Ru(0001)-(2×2) with 0.25 ML of O in hcp sites, surface Ru atom (bonded to O and 9 Ru, and to Zn of the adsorbate; 1.2 Å below the adsorbate-free surface's top heavy atom) beside intact adsorbed ZnMe2, surface coverage 0.99 nm⁻²
functional: r2SCAN ΔSCF on r2SCAN+rVV10 geometries
remark: its lab check passed, but had no case like this; at best metastable, as a reacted form is lower
Ru 3d5/2 core-level binding energy relative to EF (calibrated against one experimental peak): 279.97 eV
Ru 3d5/2 core-level shift with respect to the substrate line: -0.02 eV
initial-state term of ΔEB(Ru 3d5/2) relative to the substrate line: 0.04 eV
final-state term of ΔEB(Ru 3d5/2) relative to the substrate peak: -0.06 eV